DFT results

Q: What does phonons alone in r2SCAN, at 300 K give for NaBaAg (Cmcm)?
A: The mean free path of electrons at 300 K in r2SCAN, with any correction for spin-orbit coupling is 6.6 nm and the phonon-limited resistivity at 300 K is 37.77 μΩ cm.

Q: What does phonons alone in r2SCAN, at 300 K give for N4YZr5 (C2/m, No. 12)?
A: The mean free path of electrons at 300 K in r2SCAN, with any correction for spin-orbit coupling is 4.3 nm and the phonon-limited resistivity at 300 K in r2SCAN, with any correction for spin-orbit coupling is 52.01 μΩ cm.

Q: What does the Boltzmann equation for a metal (on r2SCAN's electron-phonon coupling, with PBEsol's spin-orbit correction) give for AsSc4Te3 (Cmmm, No. 65)?
A: The mean free path of electrons at 300 K in r2SCAN, with any correction for spin-orbit coupling is 5.4 nm, the phonon-limited resistivity at 300 K in r2SCAN, with any correction for spin-orbit coupling is 46.13 μΩ cm, the resistivity at 300 K of a square wire 8 nm wide in r2SCAN, with any correction for spin-orbit coupling is 58.8 μΩ cm, the Drude lifetime of the electrons at 300 K in r2SCAN, with any correction for spin-orbit coupling is 12.2 fs, the ratio of the highest to the lowest resistivity by direction is 1.66 and the phonon-limited resistivity at 300 K along the best direction is 38.18 μΩ cm.

Q: What does phonons alone in r2SCAN, at 300 K give for WC-type MoP?
A: The mean free path of electrons at 300 K in r2SCAN, with any correction for spin-orbit coupling is 10.7 nm and the phonon-limited resistivity at 300 K in r2SCAN, with any correction for spin-orbit coupling is 11.12 μΩ cm.

Q: What does the Boltzmann equation for a metal (on r2SCAN's electron-phonon coupling, with PBEsol's spin-orbit correction) give for GeSbTe3 (R3m, No. 160) (remark: relaxed again to a c axis 6% longer than its try's)?
A: The mean free path of electrons at 300 K in r2SCAN, with any correction for spin-orbit coupling is 4.3 nm and the phonon-limited resistivity at 300 K in r2SCAN, with any correction for spin-orbit coupling is 59.83 μΩ cm.

Q: What does the Boltzmann equation for a metal (on r2SCAN's electron-phonon coupling, with PBEsol's spin-orbit correction) give for As4Sc5Te (Immm, No. 71)?
A: The mean free path of electrons at 300 K in r2SCAN, with any correction for spin-orbit coupling is 15.7 nm, the phonon-limited resistivity at 300 K in r2SCAN, with any correction for spin-orbit coupling is 20.94 μΩ cm, the resistivity at 300 K of a square wire 8 nm wide in r2SCAN, with any correction for spin-orbit coupling is 34.9 μΩ cm, the Drude lifetime of the electrons at 300 K in r2SCAN, with any correction for spin-orbit coupling is 24.7 fs, the ratio of the highest to the lowest resistivity by direction is 1.77 and the phonon-limited resistivity at 300 K along the best direction is 17.45 μΩ cm.

Task: estimate the phonons alone in r2SCAN, at 300 K result for ScO (Pmmn).
Answer: mean free path of electrons at 300 K in r2SCAN, with any correction for spin-orbit coupling 8.7 nm and phonon-limited resistivity at 300 K 41.00 μΩ cm

Task: estimate the phonons alone in r2SCAN, at 300 K result for H4MgZr (P4/mmm, No. 123).
Answer: mean free path of electrons at 300 K in r2SCAN, with any correction for spin-orbit coupling 8.0 nm and phonon-limited resistivity at 300 K in r2SCAN, with any correction for spin-orbit coupling 24.70 μΩ cm

Q: What does phonons alone in r2SCAN, at 300 K give for In3S2Se2 (C2/m, No. 12)?
A: The mean free path of electrons at 300 K in r2SCAN, with any correction for spin-orbit coupling is 4.4 nm and the phonon-limited resistivity at 300 K is 82.91 μΩ cm.

Task: estimate the the Boltzmann equation for a metal (on r2SCAN's electron-phonon coupling, with PBEsol's spin-orbit correction) result for RhSn (Pnma).
Answer: mean free path of electrons at 300 K in r2SCAN, with any correction for spin-orbit coupling 8.3 nm, phonon-limited resistivity at 300 K in r2SCAN, with any correction for spin-orbit coupling 17.22 μΩ cm, resistivity at 300 K of a square wire 8 nm wide in r2SCAN, with any correction for spin-orbit coupling 19.5 μΩ cm, Drude lifetime of the electrons at 300 K 10.7 fs, ratio of the highest to the lowest resistivity by direction in r2SCAN, with any correction for spin-orbit coupling 4.75 and phonon-limited resistivity at 300 K along the best direction in r2SCAN, with any correction for spin-orbit coupling 11.33 μΩ cm

Q: What does the Boltzmann equation for a metal (on r2SCAN's electron-phonon coupling, with PBEsol's spin-orbit correction) give for Os3RuTi4 (P4/mmm, No. 123)?
A: The mean free path of electrons at 300 K in r2SCAN, with any correction for spin-orbit coupling is 44.3 nm, the phonon-limited resistivity at 300 K in r2SCAN, with any correction for spin-orbit coupling is 7.14 μΩ cm, the resistivity at 300 K of a square wire 8 nm wide in r2SCAN, with any correction for spin-orbit coupling is 37.6 μΩ cm, the Drude lifetime of the electrons at 300 K is 61.8 fs, the ratio of the highest to the lowest resistivity by direction in r2SCAN, with any correction for spin-orbit coupling is 1.01 and the phonon-limited resistivity at 300 K along the best direction in r2SCAN, with any correction for spin-orbit coupling is 7.09 μΩ cm.

Q: What does phonons alone in r2SCAN, at 300 K give for CaIn4Rh (Pmma, No. 51)?
A: The mean free path of electrons at 300 K in r2SCAN, with any correction for spin-orbit coupling is 17.2 nm and the phonon-limited resistivity at 300 K in r2SCAN, with any correction for spin-orbit coupling is 18.29 μΩ cm.

Q: What does the Boltzmann equation for a metal (on r2SCAN's electron-phonon coupling, with PBEsol's spin-orbit correction) give for As3In4Te (I-42m, No. 121)?
A: The mean free path of electrons at 300 K in r2SCAN, with any correction for spin-orbit coupling is 7.4 nm, the phonon-limited resistivity at 300 K in r2SCAN, with any correction for spin-orbit coupling is 41.94 μΩ cm, the resistivity at 300 K of a square wire 8 nm wide in r2SCAN, with any correction for spin-orbit coupling is 72.2 μΩ cm, the Drude lifetime of the electrons at 300 K is 9.5 fs, the ratio of the highest to the lowest resistivity by direction in r2SCAN, with any correction for spin-orbit coupling is 1.27 and the phonon-limited resistivity at 300 K along the best direction in r2SCAN, with any correction for spin-orbit coupling is 38.99 μΩ cm.

Q: What does phonons alone in r2SCAN, at 300 K give for AlBe16Li3Pd4 (I-42m, No. 121)?
A: The mean free path of electrons at 300 K in r2SCAN, with any correction for spin-orbit coupling is 14.0 nm and the phonon-limited resistivity at 300 K is 14.91 μΩ cm.

Task: estimate the the Boltzmann equation for a metal (on r2SCAN's electron-phonon coupling, with PBEsol's spin-orbit correction) result for AlCr8Ta3 (P3m1, No. 156).
Answer: mean free path of electrons at 300 K in r2SCAN, with any correction for spin-orbit coupling 5.2 nm, phonon-limited resistivity at 300 K 44.47 μΩ cm, resistivity at 300 K of a square wire 8 nm wide in r2SCAN, with any correction for spin-orbit coupling 59.0 μΩ cm, Drude lifetime of the electrons at 300 K in r2SCAN, with any correction for spin-orbit coupling 13.8 fs, ratio of the highest to the lowest resistivity by direction in r2SCAN, with any correction for spin-orbit coupling 1.66 and phonon-limited resistivity at 300 K along the best direction in r2SCAN, with any correction for spin-orbit coupling 38.55 μΩ cm

Q: What does the Boltzmann equation for a metal (on r2SCAN's electron-phonon coupling, with PBEsol's spin-orbit correction) give for Ba8Pd3Pt2 (C2/m, No. 12)?
A: The mean free path of electrons at 300 K in r2SCAN, with any correction for spin-orbit coupling is 10.5 nm, the phonon-limited resistivity at 300 K in r2SCAN, with any correction for spin-orbit coupling is 49.51 μΩ cm, the resistivity at 300 K of a square wire 8 nm wide in r2SCAN, with any correction for spin-orbit coupling is 82.9 μΩ cm, the Drude lifetime of the electrons at 300 K in r2SCAN, with any correction for spin-orbit coupling is 23.6 fs, the ratio of the highest to the lowest resistivity by direction in r2SCAN, with any correction for spin-orbit coupling is 1.85 and the phonon-limited resistivity at 300 K along the best direction in r2SCAN, with any correction for spin-orbit coupling is 40.66 μΩ cm.

Q: What does phonons alone in r2SCAN, at 300 K give for N5ScTi4 (Immm, No. 71)?
A: The mean free path of electrons at 300 K in r2SCAN, with any correction for spin-orbit coupling is 3.9 nm and the phonon-limited resistivity at 300 K is 24.12 μΩ cm.

Task: estimate the the Boltzmann equation for a metal (on r2SCAN's electron-phonon coupling, with PBEsol's spin-orbit correction) result for Pt3RhW2 (C2, No. 5).
Answer: mean free path of electrons at 300 K in r2SCAN, with any correction for spin-orbit coupling 8.4 nm, phonon-limited resistivity at 300 K in r2SCAN, with any correction for spin-orbit coupling 13.42 μΩ cm, resistivity at 300 K of a square wire 8 nm wide 17.8 μΩ cm, Drude lifetime of the electrons at 300 K in r2SCAN, with any correction for spin-orbit coupling 10.8 fs, ratio of the highest to the lowest resistivity by direction in r2SCAN, with any correction for spin-orbit coupling 4.56 and phonon-limited resistivity at 300 K along the best direction in r2SCAN, with any correction for spin-orbit coupling 7.58 μΩ cm

Task: estimate the phonons alone in r2SCAN, at 300 K result for AlRh3Zn2 (Cmmm, No. 65).
Answer: mean free path of electrons at 300 K in r2SCAN, with any correction for spin-orbit coupling 25.8 nm and phonon-limited resistivity at 300 K in r2SCAN, with any correction for spin-orbit coupling 4.13 μΩ cm

Q: What does phonons alone in r2SCAN, at 300 K give for Li2PdSi (P42/mmc, No. 131)?
A: The mean free path of electrons at 300 K in r2SCAN, with any correction for spin-orbit coupling is 19.7 nm and the phonon-limited resistivity at 300 K is 12.07 μΩ cm.

Q: What does phonons alone in r2SCAN, at 300 K give for In2NZr4 (I41/amd, No. 141)?
A: The mean free path of electrons at 300 K in r2SCAN, with any correction for spin-orbit coupling is 3.4 nm and the phonon-limited resistivity at 300 K in r2SCAN, with any correction for spin-orbit coupling is 122.74 μΩ cm.

Task: estimate the the Boltzmann equation for a metal (on r2SCAN's electron-phonon coupling, with PBEsol's spin-orbit correction) result for Re2Ta2V (P4/mmm, No. 123).
Answer: mean free path of electrons at 300 K in r2SCAN, with any correction for spin-orbit coupling 33.4 nm, phonon-limited resistivity at 300 K in r2SCAN, with any correction for spin-orbit coupling 5.68 μΩ cm, resistivity at 300 K of a square wire 8 nm wide in r2SCAN, with any correction for spin-orbit coupling 24.7 μΩ cm, Drude lifetime of the electrons at 300 K in r2SCAN, with any correction for spin-orbit coupling 44.0 fs, ratio of the highest to the lowest resistivity by direction 2.07 and phonon-limited resistivity at 300 K along the best direction 4.70 μΩ cm